Calculated properties

Calculations on the Si-Ge bond-breaking step in wet etching of SiGe (modeled by the SiH₂(OH)-Ge(GeH₃)₃ cluster) by liquid water (direct pathway with no adduct intermediate, in pure water, 3 extra water molecules treated explicitly) with r²SCAN-D4/SMD//B3LYP-D4 (remark: this method missed its lab check; ωB97M-V's barriers for Ge and SiGe are far above those from measured etch rates) yield an overall free-energy barrier ΔG‡ (25 °C, largest climb from the reactants or any earlier minimum) of 59.0 kJ/mol and a base-10 logarithm of the per-bond Eyring rate (s⁻¹) in neat water at 25 °C of 2.5. Calculations on SiCl4 adsorbed on Si-terminated MnP-type RhSi(011) (axes b < a < c) with r²SCAN+rVV10//rev-vdW-DF2 (remark: the same calculation in rev-vdW-DF2 missed its lab check on binding energies) yield an adsorption Gibbs free energy ΔG_ads(T, p) at T = 200 °C and p = 10 Pa, harmonic approximation of 0.67 eV, an adsorption Gibbs free energy ΔG_ads(T, p) at T = 300 °C and p = 10 Pa, harmonic approximation of 0.90 eV and an adsorption Gibbs free energy ΔG_ads(T, p) at T = 400 °C and p = 10 Pa, harmonic approximation of 1.12 eV. Calculations on tricarbonyl(trimethylenemethane)ruthenium adsorbed on a full inhibitor layer of methanesulfonic acid (bound by MeSO3H + OH* → CH3SO3* + H2O; 3.4 per nm²), less one molecule per cell, on amorphous SiO₂ surface with an OH density of 4.1 nm⁻² (1.45 nm² of surface per supercell) with transition-state theory on r²SCAN+rVV10 (remark: not checked against measurements; one patch of a glass that a learned potential made; the slab has a lower form; with estimated vibrations) yield an Arrhenius activation energy for molecular desorption (250 °C) of 0.72 eV, a log10 A (s⁻¹), molecular desorption, 250 °C of 17.6, a log10 k_des (k_des in s⁻¹) for desorption of the intact molecule at 150 °C of 8.9, a log10 k_des (k_des in s⁻¹) for desorption of the intact molecule at 250 °C of 10.6 and a log10 k_des (k_des in s⁻¹) for desorption of the intact molecule at 350 °C of 11.7. Calculations on V_O defect in the interface region of a-SiO₂ on a-InGaZnO₄ (1.2 Å from interface 2 in a-InGaZnO₄, coordinated by 3 In) with HSE06 (remark: one site in one model; a metastable level; the glass itself may hold the carrier; includes a wider rearrangement of the stack; not converged with the cell's size; a lower structure may be missing; this method missed its lab check; includes rebonding) yield a vertical charge transition level above the VBM of amorphous InGaZnO₄ (charge +1 → +2) of 0.73 eV, a reorganisation energy released in charge state +2 after vertical charge transition from +1 of 1.74 eV and an offset ΔQ of the potential energy minima in the configuration coordinate diagram, +2/+1 of 23.5 amu^½ Å. Calculations on the elementary step cyclo[CH(SiCl)CHCHCHCH]_ads → Cp_ads + SiCl_ads at the silicon-terminated NbSi₂(101̄2) surface with rev-vdW-DF2 (remark: not checked against measurements) yield a ΔE_rxn (species adsorbed separately) of -0.29 eV. Calculations on the Ni_B defect in zinc blende BAs with r²SCAN with HSE06 band edges (remark: less sure for a partly filled d or f shell; a charge may not be stable; this method missed its lab check) yield a double acceptor level (−/2−) above E_v of 1.77 eV and a double acceptor level (−/2−) below E_c of 0.06 eV. Calculations on the gas-phase reaction SnMe4 → SnMe3 + Me with CCSD(T)//PBE0-D3(BJ) yield a DH_298 (bond dissociation enthalpy) of 294.6 kJ/mol. With RPBE//r²SCAN+rVV10, we obtain for the reaction 1/2 H2(g) → H(surface) on Al(100) slab, initially bare, with H surface coverage of 3.1 atoms per square nanometre (periodic surface cell, 1.27 nm² in area) (remark: r2SCAN+rVV10 missed its lab check) a ΔE_r averaged over coverage from 0 to this value of 0.16 eV and a coverage-averaged reaction energy, 0.8 nm⁻² → this coverage of 0.14 eV.